DFT results

rhombohedral BaTiO<sub>3</sub> in R3m, P<sub>i</sub> defect; DD-RSH-CAM (remark: a lower state may be missing; an unsure finite-size correction; this method missed its lab check); (5+/3+) level relative to the valence band maximum 2.50 eV; (5+/3+) level's depth below the conduction band minimum 2.69 eV
reaction Ni(CH2CHCH2)(Cp)* → Ni(CH2CHCH)(Cp)* + H* on Ni/Si-terminated NiSi(111) precovered with 5.2 Cl per nm², 1.16 nm² cell; harmonic transition-state theory on RPBE//rev-vdW-DF2 (remark: the layer rearranges into a higher form than its reference, and a lower one may exist; the search may have missed a lower arrangement of the layer; the barrier may be too low, as DFT didn't follow the whole path; any barrier to entering the layer is left out; may be too fast, as any rise to the separated fragments isn't counted); log10 of the reactive sticking coefficient at 300 °C, neglecting site blocking by the layer -19.9
a shorted capacitor of polar (Pca21) Hf0.5Zr0.5O2 (001) between Ti-ended TiN(111) electrodes, 8 cation planes thick, ordered alloy, rock-salt TiN strained to fit the film, abrupt single-domain model, polarization counted from cubic fluorite, with Al in place of the metal of the electrode's first plane at its top interface, polarized toward the top interface, planes counted from the interface that the polarization points away from; r2SCAN+rVV10 (remark: not checked against measurements; the film became distorted at an interface); average cation Bader charge in cation layer 1 2.18 e; average cation Bader charge in cation layer 2 2.67 e; average cation Bader charge in cation layer 3 2.67 e; average cation Bader charge in cation layer 4 2.67 e; average cation Bader charge in cation layer 5 2.67 e; average cation Bader charge in cation layer 6 2.62 e
isolated Mn adatom on Cu(100) under 3% biaxial tensile strain; transition-state theory on RPBE with r2SCAN+rVV10's prefactor (remark: not checked against measurements; the prefactor is assumed, and may be tenfold off); k<sub>ex</sub> per path, adatom ↔ surface atom (T = 25 °C) 63000 s⁻¹; k<sub>ex</sub> per path, adatom ↔ surface atom (T = 100 °C) 2.3e+06 s⁻¹; k<sub>ex</sub> per path, adatom ↔ surface atom (T = 250 °C) 1.4e+08 s⁻¹; k<sub>ex</sub> per path, adatom ↔ surface atom (T = 400 °C) 1.3e+09 s⁻¹